Relaxed structures from a DFT study of Si2H6 adsorbed on Co/Si-terminated CoSi(100) precovered with 1.3 iPr-amd per nm²

They can include metastable forms and reference structures, such as a clean host or a free molecule. Learned potentials proposed many of the starting structures, and made any amorphous part.

A slab (C16Co64H40N4Si66), relaxed in rev-vdW-DF2 with the first 64 atoms held:
190
Lattice="12.4992 0 0 0 12.4992 0 0 0 30" pbc="T T F"
Co 0 2.219 6
Co 6.25 2.219 6
Co 3.125 5.344 6
Co 9.374 5.344 6
Co 0 8.469 6
Co 6.25 8.469 6
Co 3.125 11.594 6
Co 9.374 11.594 6
Si 0.983 0 6.055
Si 7.232 0 6.055
Si 4.107 3.125 6.055
Si 10.357 3.125 6.055
Si 0.983 6.25 6.055
Si 7.232 6.25 6.055
Si 4.107 9.374 6.055
Si 10.357 9.374 6.055
Si 4.687 0.58 6.874
Si 10.937 0.58 6.874
Co 2.468 1.562 6.929
Co 8.718 1.562 6.929
Si 1.562 3.704 6.874
Si 7.812 3.704 6.874
Co 5.593 4.687 6.929
Co 11.842 4.687 6.929
Si 4.687 6.829 6.874
Si 10.937 6.829 6.874
Co 2.468 7.812 6.929
Co 8.718 7.812 6.929
Si 1.562 9.954 6.874
Si 7.812 9.954 6.874
Co 5.593 10.937 6.929
Co 11.842 10.937 6.929
Co 4.687 2.468 8.21
Co 10.937 2.468 8.21
Co 1.562 5.593 8.21
Co 7.812 5.593 8.21
Co 4.687 8.718 8.21
Co 10.937 8.718 8.21
Co 1.562 11.842 8.21
Co 7.812 11.842 8.21
Si 0.58 1.562 8.264
Si 6.829 1.562 8.264
Si 3.704 4.687 8.264
Si 9.954 4.687 8.264
Si 0.58 7.812 8.264
Si 6.829 7.812 8.264
Si 3.704 10.937 8.264
Si 9.954 10.937 8.264
Co 5.344 0 9.139
Co 11.594 0 9.139
Si 3.125 0.983 9.084
Si 9.374 0.983 9.084
Co 2.219 3.125 9.139
Co 8.469 3.125 9.139
Si 0 4.107 9.084
Si 6.25 4.107 9.084
Co 5.344 6.25 9.139
Co 11.594 6.25 9.139
Si 3.125 7.232 9.084
Si 9.374 7.232 9.084
Co 2.219 9.374 9.139
Co 8.469 9.374 9.139
Si 0 10.357 9.084
Si 6.25 10.357 9.084
Co 0.012 2.215 10.427
Co 6.261 2.223 10.427
Co 3.14 5.348 10.425
Co 9.386 5.337 10.422
Co 0.012 8.464 10.427
Co 6.261 8.473 10.427
Co 3.14 11.597 10.425
Co 9.386 11.587 10.421
Si 0.99 0 10.495
Si 4.107 3.122 10.495
Si 10.358 3.122 10.491
Si 0.99 6.25 10.495
Si 7.231 6.245 10.484
Si 4.107 9.372 10.495
Si 10.358 9.372 10.491
Si 7.23 12.495 10.483
Si 4.702 0.564 11.333
Si 10.94 0.569 11.3
Co 2.492 1.526 11.334
Co 8.733 1.523 11.302
Si 1.571 3.708 11.287
Si 7.824 3.686 11.297
Co 5.593 4.689 11.342
Co 11.86 4.666 11.304
Si 4.703 6.814 11.333
Si 10.94 6.818 11.3
Co 2.492 7.775 11.335
Co 8.733 7.772 11.303
Si 7.824 9.935 11.298
Si 1.572 9.959 11.287
Co 5.592 10.939 11.342
Co 11.86 10.916 11.303
Co 4.701 2.466 12.604
Co 10.977 2.492 12.611
Co 1.627 5.635 12.62
Co 7.856 5.591 12.593
Co 4.701 8.715 12.604
Co 10.977 8.741 12.61
Co 7.856 11.841 12.593
Co 1.627 11.886 12.621
Si 6.834 1.514 12.805
Si 0.603 1.554 12.798
Si 0.603 7.804 12.798
Si 6.834 7.763 12.806
Si 3.739 4.689 12.859
Si 9.979 4.661 12.854
Si 3.739 10.939 12.86
Si 9.978 10.911 12.853
Co 8.454 3.047 13.4
Co 2.212 3.103 13.351
Si 6.331 4.003 13.45
Si 0.102 4.08 13.447
Co 11.587 6.201 13.405
Co 8.453 9.297 13.4
Co 2.212 9.353 13.353
Si 0.101 10.33 13.444
Si 6.331 10.253 13.45
Co 11.587 12.45 13.405
Si 9.471 0.93 13.462
Si 9.471 7.179 13.462
Si 3.247 0.932 13.626
Co 5.373 6.14 13.561
Si 3.246 7.18 13.623
Co 5.373 12.391 13.561
H 1.147 1.265 15.237
H 1.133 7.46 15.238
H 7.313 5.932 15.307
H 7.317 12.197 15.297
N 5.348 0.2 15.472
N 3.125 0.849 15.457
N 5.346 6.449 15.472
N 3.122 7.094 15.453
C 4.284 0.625 16.138
C 1.823 1.153 16.102
H 7.302 2.011 16.098
C 6.651 6.183 16.148
C 4.284 6.882 16.134
C 1.82 7.392 16.099
H 7.301 8.251 16.117
H 2.223 9.522 16.12
C 6.658 12.442 16.142
H 2.298 3.268 16.237
H 1.193 11.592 16.238
H 1.21 5.332 16.297
H 6.144 10.36 16.45
H 6.12 4.104 16.455
C 7.321 1.159 16.795
C 1.76 2.503 16.823
C 7.323 7.392 16.805
C 1.741 8.769 16.767
H 0.708 2.821 16.898
C 1.262 6.232 16.926
H 0.684 9.055 16.88
C 1.236 12.478 16.886
H 8.379 0.916 16.985
C 6.609 4.919 17.013
H 8.382 7.145 16.984
C 6.633 11.176 17.005
H 0.206 0.227 17.187
H 7.637 4.598 17.244
H 0.238 6.48 17.247
H 7.666 10.861 17.223
C 4.334 0.962 17.608
C 4.34 7.242 17.598
H 6.875 1.474 17.748
H 4.519 2.042 17.726
H 4.58 8.314 17.694
H 2.177 2.488 17.839
H 1.846 5.988 17.825
H 6.886 7.699 17.765
H 2.21 8.817 17.76
H 1.795 12.214 17.797
H 6.076 5.045 17.966
H 6.109 11.296 17.964
H 5.129 0.424 18.124
H 3.39 0.732 18.106
H 5.103 6.676 18.133
H 3.383 7.076 18.093
H 2.262 4.101 19.839
H 2.107 7.808 20.178
H 4.329 5.004 20.721
Si 2.872 4.819 20.996
Si 1.83 6.893 21.324
H 0.353 6.72 21.446
H 2.723 3.969 22.213
H 2.343 7.534 22.571

A slab (C16Co64H40N4Si66), relaxed in rev-vdW-DF2 with the first 64 atoms held:
190
Lattice="12.4992 0 0 0 12.4992 0 0 0 30" pbc="T T F"
Co 0 2.219 6
Co 6.25 2.219 6
Co 3.125 5.344 6
Co 9.374 5.344 6
Co 0 8.469 6
Co 6.25 8.469 6
Co 3.125 11.594 6
Co 9.374 11.594 6
Si 0.983 0 6.055
Si 7.232 0 6.055
Si 4.107 3.125 6.055
Si 10.357 3.125 6.055
Si 0.983 6.25 6.055
Si 7.232 6.25 6.055
Si 4.107 9.374 6.055
Si 10.357 9.374 6.055
Si 4.687 0.58 6.874
Si 10.937 0.58 6.874
Co 2.468 1.562 6.929
Co 8.718 1.562 6.929
Si 1.562 3.704 6.874
Si 7.812 3.704 6.874
Co 5.593 4.687 6.929
Co 11.842 4.687 6.929
Si 4.687 6.829 6.874
Si 10.937 6.829 6.874
Co 2.468 7.812 6.929
Co 8.718 7.812 6.929
Si 1.562 9.954 6.874
Si 7.812 9.954 6.874
Co 5.593 10.937 6.929
Co 11.842 10.937 6.929
Co 4.687 2.468 8.21
Co 10.937 2.468 8.21
Co 1.562 5.593 8.21
Co 7.812 5.593 8.21
Co 4.687 8.718 8.21
Co 10.937 8.718 8.21
Co 1.562 11.842 8.21
Co 7.812 11.842 8.21
Si 0.58 1.562 8.264
Si 6.829 1.562 8.264
Si 3.704 4.687 8.264
Si 9.954 4.687 8.264
Si 0.58 7.812 8.264
Si 6.829 7.812 8.264
Si 3.704 10.937 8.264
Si 9.954 10.937 8.264
Co 5.344 0 9.139
Co 11.594 0 9.139
Si 3.125 0.983 9.084
Si 9.374 0.983 9.084
Co 2.219 3.125 9.139
Co 8.469 3.125 9.139
Si 0 4.107 9.084
Si 6.25 4.107 9.084
Co 5.344 6.25 9.139
Co 11.594 6.25 9.139
Si 3.125 7.232 9.084
Si 9.374 7.232 9.084
Co 2.219 9.374 9.139
Co 8.469 9.374 9.139
Si 0 10.357 9.084
Si 6.25 10.357 9.084
Co 0.012 2.215 10.427
Co 6.261 2.224 10.427
Co 3.141 5.348 10.425
Co 9.387 5.337 10.421
Co 0.013 8.464 10.427
Co 6.261 8.473 10.427
Co 3.141 11.597 10.425
Co 9.387 11.587 10.421
Si 0.99 0 10.495
Si 4.107 3.123 10.496
Si 10.359 3.122 10.49
Si 0.99 6.249 10.495
Si 7.231 6.245 10.483
Si 4.107 9.372 10.496
Si 10.359 9.372 10.49
Si 7.231 12.494 10.483
Si 4.703 0.564 11.333
Si 10.94 0.568 11.3
Co 2.492 1.525 11.335
Co 8.733 1.523 11.302
Si 1.572 3.708 11.287
Si 7.824 3.686 11.298
Co 5.593 4.69 11.344
Co 11.86 4.665 11.303
Si 4.703 6.814 11.334
Si 10.94 6.818 11.299
Co 2.492 7.775 11.335
Co 8.733 7.773 11.303
Si 7.824 9.935 11.297
Si 1.572 9.958 11.287
Co 5.593 10.939 11.343
Co 11.86 10.915 11.303
Co 4.701 2.466 12.604
Co 10.977 2.491 12.61
Co 1.627 5.636 12.621
Co 7.857 5.592 12.593
Co 4.701 8.716 12.605
Co 10.977 8.741 12.61
Co 7.857 11.84 12.593
Co 1.628 11.885 12.621
Si 6.834 1.515 12.804
Si 0.602 1.553 12.798
Si 0.602 7.804 12.799
Si 6.833 7.763 12.805
Si 3.739 4.689 12.86
Si 9.979 4.661 12.852
Si 3.74 10.938 12.859
Si 9.979 10.911 12.853
Co 8.454 3.047 13.4
Co 2.211 3.103 13.351
Si 0.102 4.08 13.445
Co 11.587 6.2 13.404
Co 8.454 9.296 13.399
Co 2.212 9.352 13.352
Si 0.102 10.329 13.444
Co 11.587 12.449 13.404
Si 9.472 0.929 13.462
Si 6.332 4.005 13.452
Si 9.472 7.179 13.46
Si 6.332 10.255 13.451
Si 3.247 0.929 13.625
Co 5.373 6.141 13.565
Si 3.247 7.18 13.628
Co 5.373 12.392 13.562
H 1.141 1.239 15.237
H 1.133 7.462 15.239
H 7.311 5.929 15.309
H 7.323 12.225 15.296
N 5.349 0.208 15.472
N 3.124 0.846 15.456
N 5.346 6.451 15.476
N 3.121 7.09 15.458
C 4.284 0.632 16.138
C 1.82 1.142 16.101
H 7.273 2.042 16.103
C 4.281 6.874 16.141
C 1.815 7.376 16.104
H 7.339 8.247 16.065
C 6.661 12.462 16.142
H 2.271 3.262 16.213
C 6.654 6.192 16.15
H 2.234 9.503 16.199
H 1.241 5.301 16.274
H 1.218 11.573 16.257
H 6.1 4.125 16.503
H 6.17 10.374 16.452
C 7.311 1.186 16.796
C 1.746 2.498 16.81
C 7.326 7.413 16.785
C 1.728 8.734 16.807
H 0.691 2.805 16.889
C 1.252 6.2 16.905
H 0.669 9.025 16.896
C 1.247 12.467 16.896
H 8.375 0.961 16.976
C 6.62 4.939 17.033
H 8.374 7.156 17.008
C 6.651 11.197 17.005
H 0.212 0.205 17.19
H 7.65 4.605 17.233
H 0.211 6.427 17.187
H 7.688 10.893 17.221
C 4.335 0.974 17.606
C 4.329 7.222 17.609
H 4.536 2.052 17.72
H 6.862 7.764 17.716
H 4.484 8.308 17.716
H 6.868 1.489 17.754
H 2.17 2.499 17.824
H 1.805 5.97 17.827
H 2.164 8.745 17.815
H 1.805 12.22 17.811
H 6.124 5.085 18.004
H 6.129 11.312 17.966
H 5.121 0.428 18.127
H 3.386 0.762 18.103
H 5.142 6.714 18.126
H 3.395 6.969 18.115
H 3.526 4.178 19.724
H 5.731 3.342 20.277
Si 4.426 3.788 20.854
H 5.315 6.761 21.547
H 3.807 2.636 21.575
Si 4.745 5.605 22.302
H 3.443 6.024 22.901
H 5.686 5.24 23.401
